monoclinic ordered H3In0.5Ga0.5NF3 in Cm, no. 8; PBEsol; energy of formation: -1.59 eV/atom
ZrPt4Au4 in I4/mmm; r²SCAN-L (remark: doubtful: it includes the strain energy of another functional's geometry); energy of formation: -0.32 eV/atom
monoclinic C1 Ge3 Sn1 in Cm, no. 8; r2SCAN; energy of formation: 0.48 eV/atom
cubic Ag1 Al8 Co6 Ir1 in Pm-3m, no. 221; PET-OMat-S (machine-learned potential); energy of formation: -0.51 eV/atom
orthorhombic Bi2 Rh2 Y1 in Pmmn, no. 59; r2SCAN; energy of formation: -0.53 eV/atom
monoclinic Al1 As4 Ga1 Sr3 in Cm, no. 8; PBEsol; energy of formation: -0.86 eV/atom
monoclinic H1 La1 S2 in P21/m, no. 11; SevenNet-l3i5 (machine-learned potential); energy of formation: -1.42 eV/atom
hexagonal Bi1 In1 Mn1 Zr6 in P-6, no. 174; PET-OMat-S (machine-learned potential); energy of formation: -0.26 eV/atom
monoclinic Al1 In5 P4 Sb2 in Cm, no. 8; r²SCAN+D4 (remark: doubtful: it includes the strain energy of another functional's geometry); energy of formation: -0.30 eV/atom
orthorhombic Al3 B2 N4 P1 in Imm2, no. 44; PET-OMat-S (machine-learned potential); energy of formation: -0.84 eV/atom
monoclinic S8 Ta1 V4 in C2/m, no. 12; PET-OMat-S (machine-learned potential) (remark: doubtful: it relaxed to a cell whose proportions differ from the given one's by over 8%); energy of formation: -0.95 eV/atom
triclinic Cu4 La1 S4 Te4 Y3 in P1, no. 1; PBEsol; energy of formation: -1.25 eV/atom
triclinic ordered Hf0.5Ti0.5Te3 in P1, no. 1; rVV10; energy of formation: -0.49 eV/atom
triclinic ordered Ba0.5Sr1.5Cu2O3 in P1, no. 1; HSE06; energy of formation: -1.79 eV/atom
Sc6Ag5Sn in Immm; HSE06 (remark: doubtful: it includes the strain energy of another functional's geometry); energy of formation: -0.38 eV/atom
rhombohedral O3 Sn1 Zr1 in R-3, no. 148; LDA (remark: doubtful: it includes the strain energy of another functional's geometry); energy of formation: -2.82 eV/atom
monoclinic Nb1 S6 Se2 Sn2 V1 in Cm, no. 8; r2SCAN; energy of formation: -0.74 eV/atom
tetragonal Ca1 Rh5 Y4 in P4/mmm, no. 123; SevenNet-0 (machine-learned potential); energy of formation: -0.78 eV/atom
hexagonal C8 La1 in P6/mmm, no. 191; MS2; energy of formation: -0.07 eV/atom
Ca2Pd3Sn2 in R3m; r2SCAN; energy of formation: -0.72 eV/atom
orthorhombic Ag5 Mg1 Pd6 in Cmmm, no. 65; r2SCAN; energy of formation: -0.19 eV/atom
triclinic ordered GeS0.5Se1.5 in P-1, no. 2; PET-MAD-S 1.6 (machine-learned potential) (remark: doubtful: it includes the strain energy of another functional's geometry); energy of formation: -0.18 eV/atom
monoclinic Br4 Hg1 In1 Pb1 Tl1 in Cm, no. 8; r2SCAN; energy of formation: -0.92 eV/atom
monoclinic Se10 Sn2 Ta1 Ti2 in C2/m, no. 12, 2D sheet, 1 layer; HSE06+D3(BJ) (remark: doubtful: it includes the strain energy of another functional's geometry); energy of formation: -0.65 eV/atom